First-principles data

Q: What does DFT (r2SCAN) give for MgBi₄O₉ in P2/c, monoclinic?
A: The average net Bader charge per Bi atom is 2.27 e, the average net Bader charge per Mg atom is 1.77 e and the average net Bader charge per O atom is -1.21 e.

Q: What does r2SCAN+rVV10 give for C₂H₂BrN₃Zn in P2₁/c, monoclinic?
A: The electron effective mass m* (in-plane) is 4.3 m0, the density of states effective mass for electrons is 5.2 m0, the conduction band effective density of states N_c at 300 K is 2.9e+20 cm^-3, the splitting between the lowest and second-lowest conduction bands is 0.00 eV, the effective mass (holes) is 10 m0 and the in-plane m_h* is 9.9 m0.

Task: estimate the DFT (r2SCAN) result for Ga₂ZnAu₈ in P-1, triclinic.
Answer: DOS(E_F) (with SOC) 0.22 per eV per atom

Q: What does r2SCAN + SOC give for ordered Cs₀.₂₅Na₀.₇₅NO₃ in R32, rhombohedral?
A: The spin splitting ΔE_VB is 0.00 meV and the conduction-band spin splitting is 0.00 meV.

Task: estimate the r2SCAN+rVV10 result for Rb₂Cs₂OCl₂ in I4/mmm, tetragonal.
Answer: energy above the convex hull 28 meV per atom, cohesion energy 3.04 eV atom⁻¹ and ρ 3.52 g/cc

Task: estimate the r2SCAN+rVV10 result for CuCs₄P₂Cl₁₂ in C2/m, monoclinic.
Answer: ΔE to next VB (same spin) 0.19 eV

Q: What does r2SCAN+rVV10 give for K2MnU2Se6 in C2/m?
A: The magnetic moment is 0.82 Bohr magnetons per atom.

Task: estimate the DFT (r2SCAN) result for Mg3Sc2TaN6 in C2/m.
Answer: R(450 nm) 22 %, R(550 nm) 17 %, R(633 nm) 14 % and R(650 nm) 13 %

Q: What does r2SCAN+rVV10 give for C₁₆H₁₄Br₂N₂O₂ in P2₁/c, monoclinic?
A: The average net Bader charge per C atom is 0.22 e, the average net Bader charge per H atom is 0.13 e, the average net Bader charge per O atom is -1.26 e, the average net Bader charge per N atom is -1.35 e and the average net Bader charge per Br atom is -0.09 e.

Task: estimate the r2SCAN+rVV10 result for the Mössbauer signal from 119Sn nuclei in Sn₂SrO₃ in Pcca, orthorhombic.
Answer: Sn isomer shift relative to CaSnO₃ or SnO₂ 2.68 mm/s, ΔE_Q(Sn) 1.94 mm/s, main component V_zz of the EFG tensor at Sn -23.0 ×10²¹ V/m² and EFG asymmetry parameter η at the Sn site 0.31

Q: What does DFT (r2SCAN) give for ordered Cs₁.₅Rb₀.₅OsO₄ in P-3m1, trigonal?
A: The O 2p PDOS per atom integrated over occupied states is 4.9 and the DOS-weighted average of E − E_VBM over occupied O 2p states is -4.52 eV.

Q: What does DFT (r2SCAN) give for FeMgLa₂C in P4/mmm, tetragonal?
A: The main component V_zz of the EFG tensor at La is -31.4 ×10²¹ V/m², the EFG asymmetry parameter η at the La site is 0.01, the magnitude of C_Q(La) is 156 MHz, the highest NQR transition frequency for La is 33.5 MHz, the main component V_zz of the EFG tensor at Mg is -0.69 ×10²¹ V/m² and the EFG asymmetry parameter η at the Mg site is 0.00.